First-principles data

PBEsol ΔSCF on r2SCAN+rVV10 geometries run on Ir(111) surface with a 1/4 ML (2×2) oxygen overlayer in fcc hollow sites, C atom (in C4H10AlO; bonded to H, O and 2 C) of reacted AlMe2(OiPr) (split into C4H10AlO (on Ir and O) and CH3 (on O)), coverage 0.98 per nm² (remark: not checked against measurements; other products may be lower) finished: core-level C 1s binding-energy shift (relative to C bonded to H, O and 2 C in gaseous AlMe2(OiPr), after adding the adsorbate-free surface's work function) = -0.26 eV
DFT-r2SCAN run on C11b MoSi₂ with Mo substituted on Si sites at the (114)[11̄0] symmetric tilt grain boundary, one antisite atom per 0.81 nm² (remark: not checked against measurements; the fracture surfaces are metastable; the host has moments that may be an artifact) finished: Rice-Wang change in the work of separation per antisite atom (negative if embrittling) (antisite atom at its most stable site on either fracture surface) = 0.61 eV, change in the work of separation per area (antisite atom at its most stable site on either fracture surface) = 0.12 J/m², free-surface segregation energy from a substitutional site in bulk MoSi2 (negative if bound) (antisite atom at its most stable site on either fracture surface) = -2.55 eV
r2SCAN on HSE06 geometries run on zirconium silicate (ZrSiO₄) [I4₁/amd, #141], oxygen vacancy (V_O), charge -1, spin 1/2, about Cs symmetry, nucleus: O with 1 Si at 1.61 Å and 2 Zr at 2.20 to 2.21 Å, 2.21 Å from the atom with the most spin, mean of 2 alike finished: net spin on the atom (in its Voronoi cell) = 0.037 electrons
transition-state theory on r2SCAN-D4//PBE0-D3(BJ) run on gas-phase reaction InH3 + NH3 → InH2(NH2) + H2 (remark: not checked against measurements; the barrier from the reactants' complex may be much higher) finished: log10 of the rate per molecule in s⁻¹ under 100 Pa of the co-reactant (200 °C) = -2.9, log10 of the rate per molecule in s⁻¹ under 100 Pa of the co-reactant (300 °C) = -1.7, log10 of the rate per molecule in s⁻¹ under 100 Pa of the co-reactant (400 °C) = -0.9